DFT results

| Formula | Space group | Case | Method | Remark | Result |
|---|---|---|---|---|---|
| alpha-quartz silicon dioxide | P3$_{2}$21, trigonal | carbon–vacancy defect pair ($\mathrm{C_{Si}}$–$\mathrm{Va_{O}}$), charge +1, spin 1/2, about C1 symmetry, nucleus: Si with 3 O at 1.62 Å, with the most spin | HSE06 | this charge is never the stable one | atomic spin population (Voronoi partitioning) 0.695 electrons; N$_{s}$↑ − N$_{s}$↓ in the atom's PAW sphere 0.118 electrons; p-orbital spin population in the atom's PAW sphere 0.158 electrons; integrated d spin density inside the atomic PAW sphere 0.021 electrons |
| Si2N2O | Cmc21 | O on N's site next to a vacancy of N, charge +1, spin 1/2, about C1 symmetry, nucleus: Si with 1 O at 1.61 Å and 2 N at 1.70 to 1.72 Å, with the most spin | DD-PBE0 on HSE06 geometries | this charge is never the stable one | atomic spin population (Voronoi partitioning) 0.288 electrons |
| 4H-carborundum | - | nitrogen–vacancy defect pair ($\mathrm{N_{C}}$–$\mathrm{Va_{Si}}$), 4H polytype, charge 0, spin 3/2, on the hexagonal site of C and the quasi-cubic site of Si, about Cs symmetry, nucleus: Si with 4 C at 1.85 to 1.89 Å, 1.85 Å from the atom with the most spin, mean of 4 alike | r2SCAN on HSE06 geometries | a state with opposed spins is lower; not HSE06's ground state | atomic spin population (Voronoi partitioning) 0.008 electrons |
| InGaZnO4 | P2/m | Se on O's site, Ga and Zn ordered in rows, charge +1, spin 1/2, on the O site with 2 Ga and 2 Zn at a mean 2.03 Å, about Cs symmetry, nucleus: Ga with 3 O at 1.81 to 1.88 Å and 1 Se at 2.33 Å, 2.33 Å from the atom with the most spin, mean of 2 alike | r2SCAN on HSE06 geometries | this charge is never the stable one | atomic spin population (Voronoi partitioning) -0.005 electrons |
| β-trisilicon tetranitride | P6$_{3}$/m, hexagonal | chromium dopant on a silicon site, charge -1, spin 3/2, about Cs symmetry, nucleus: Si with 4 N at 1.70 to 1.75 Å, 3.13 Å from the atom with the most spin, mean of 2 alike | HSE06 | - | atomic spin population (Voronoi partitioning) 0.008 electrons; N$_{s}$↑ − N$_{s}$↓ in the atom's PAW sphere 0.003 electrons; p-orbital spin population in the atom's PAW sphere 0.004 electrons; integrated d spin density inside the atomic PAW sphere 0.001 electrons |
| monoclinic hafnium dioxide | P2$_{1}$/c, monoclinic | interstitial ruthenium atom, charge +2, spin 1, about Ci symmetry, nucleus: Hf with 7 O at 2.03 to 2.23 Å, 3.8 Å from the atom with the most spin, mean of 2 alike | DD-PBE0 on HSE06 geometries | the ground state is unsure | atomic spin population (Voronoi partitioning) 0.004 electrons |
| diamond cubic Si | Fd-3m | Zn on Si's site, charge 0, spin 1, about C3v symmetry, nucleus: Si with 4 Si at 2.36 to 2.37 Å, 5.94 Å from the atom with the most spin, mean of 6 alike | DD-PBE0 on HSE06 geometries | the ground state is unsure; sensitive to the k-mesh | atomic spin population (Voronoi partitioning) 0.032 electrons |
| anatase TiO2 | I41/amd | Fe on Ti's site, charge 0, spin 2, about D2d symmetry, nucleus: Ti with 6 O at 1.89 to 2.01 Å, 3.78 Å from the atom with the most spin, mean of 4 alike | r2SCAN on HSE06 geometries | - | atomic spin population (Voronoi partitioning) 0.020 electrons |
| diamond-cubic Ge | Fd-3m | vacancy of Ge, at the measured lattice, charge -2, spin 1, about C3v symmetry, nucleus: Ge with 4 Ge at 2.45 to 2.46 Å, 4.27 Å from the atom with the most spin, mean of 3 alike | r2SCAN on HSE06 geometries | the ground state is unsure; probably depends on the cell's size; sensitive to the k-mesh | atomic spin population (Voronoi partitioning) 0.024 electrons |
| zinc-blende gallium(III) phosphide | F$\bar{4}$3m, cubic | interstitial hydrogen atom, charge 0, spin 1/2, about C3v symmetry, nucleus: P with 4 Ga at 2.36 Å, 5.96 Å from the atom with the most spin, mean of 3 alike | DD-PBE0 on HSE06 geometries | this charge is never the stable one | atomic spin population (Voronoi partitioning) 0.012 electrons |